Computed values

GaAlNAs (P2221), neutral Ga vacancy, 32-atom cell | DFT-PBEsol | density of states within about 0.4 eV of the Fermi level: 0.188 states/eV per atom
TiSe5 (Cmcm), tellurium atom occupying a selenium lattice site (Te(Se)) (3-fold site), 5% Te-doped | r2SCAN+D3(BJ) | calculated gap between filled and empty levels: 0.000 eV
ordered TiPtCuIn0.5Al0.5 (P-4m2), neutral copper vacancy (V(Cu)), supercell size: 32 atoms | DFT-PBEsol | density of states within about 0.4 eV of the Fermi level: 0.474 states/eV per atom
Ni5InSn2 (Cmmm) | HSE03 (remark: doubtful: it includes the strain energy of another functional's geometry) | energy of mixing from Ni5In3 and Ni5Sn3 in the Cmmm structure: -2.092 meV/atom